Computed values

Formula & Symmetry & System & Method & Result \\
\hline
Ag4 Mn3 O8 & P41212, no. 92 & temperature: 300 & Boltzmann equation in r2SCAN+U & mean phonon Γ/ω at 300 K (r2SCAN+U BTE) 3.96 %; coherence fraction κC/κL at 300 K (r2SCAN+U, BTE) 60.52 % \\
Cu1 O4 Tc1 & Cmcm, no. 63 & temperature: 300 & Boltzmann equation in r2SCAN+U & mean phonon Γ/ω at 300 K (r2SCAN+U BTE) 8.29 % \\
2H-CuScO2 & P63/mmc, no. 194 & temperature: 300 & Boltzmann equation in r2SCAN+U & mean phonon Γ/ω at 300 K (r2SCAN+U BTE) 1.32 %; coherence fraction κC/κL at 300 K (r2SCAN+U, BTE) 0.84 % \\
Cs1 Ni1 O2 & C2/m, no. 12 & temperature: 300 & Boltzmann equation in r2SCAN+U & mean phonon Γ/ω at 300 K (r2SCAN+U BTE) 4.89 %; coherence fraction κC/κL at 300 K (r2SCAN+U, BTE) 3.98 % \\
MgVO2 & R-3m & temperature: 300, grain: 20 & Boltzmann equation in r2SCAN+U & mean phonon Γ/ω at 300 K (r2SCAN+U BTE) 0.57 %; coherence fraction κC/κL at 300 K (r2SCAN+U, BTE) 0.47 % \\
ZnMnIn4O8 & F-43m & temperature: 300, grain: 50 & Boltzmann equation in r2SCAN+U & mean phonon Γ/ω at 300 K (r2SCAN+U BTE) 1.50 %; coherence fraction κC/κL at 300 K (r2SCAN+U, BTE) 2.65 % \\
Be1 Ni1 O2 & P3m1, no. 156 & temperature: 300, grain: 20 & Boltzmann equation in r2SCAN+U & mean phonon Γ/ω at 300 K (r2SCAN+U BTE) 2.59 %; coherence fraction κC/κL at 300 K (r2SCAN+U, BTE) 1.95 % \\
Mg2MnF6 & P-31m & temperature: 300 & Boltzmann equation in r2SCAN+U & mean phonon Γ/ω at 300 K (r2SCAN+U BTE) 1.66 %; coherence fraction κC/κL at 300 K (r2SCAN+U, BTE) 5.01 % \\